Calculated properties

- La2Zn7Ag (Amm2, no. 38): r²SCAN mean nearest-neighbour (NN) distance of silver for a coordination number of 5 2.618 Å